* trigonal InGa₃PSb₃ (#156): GGA-PBEsol K_0 53 GPa